Simulation summary

r²SCAN on HSE06 geometries run on c-BN, B-site C adjacent to a B vacancy defect, charge 0, spin 1, about Cs symmetry, nucleus: B with 4 N at 1.52 to 1.59 Å, 1.52 Å from the atom with the most spin, mean of 2 alike (remark: in a test radical the isotropic part was over 25% off the all-electron value) finished: a_iso(¹¹B) = -8.55 MHz, axial part b of the boron-11 hyperfine tensor (where A∥ = a + 2b) = 1.35 MHz
hybrid DFT (HSE06) run on cubic MgO (#225), Mg-site B adjacent to O-site N, charge +1, spin 1/2, about Cs symmetry, nucleus: B with 2 O at 1.41 Å, 1 N at 1.44 Å and 3 Mg at 2.43 to 2.47 Å, part of the defect, 1.44 Å from the atom with the most spin (remark: this charge is never the stable one; in a test radical the isotropic part was over 25% off the all-electron value) finished: a_iso(¹¹B) = -29.2 MHz, axial part b of the boron-11 hyperfine tensor (where A∥ = a + 2b) = 3.97 MHz
DD-PBE0 on HSE06 geometries run on diamond-cubic Ge (#227), B at a substitutional site adjacent to S at a substitutional site, at the measured lattice, charge 0, spin 1/2, about Cs symmetry, nucleus: B with 1 S at 2.01 Å and 3 Ge at 2.13 to 2.18 Å, part of the defect, 4.16 Å from the atom with the most spin finished: a_iso(¹¹B) = -0.19 MHz, axial part b of the boron-11 hyperfine tensor (where A∥ = a + 2b) = 1.28 MHz, boron-11 quadrupole coupling constant (QCC) = 1.06 MHz, integrated spin magnetization in the atom's Voronoi volume = 0.018 electrons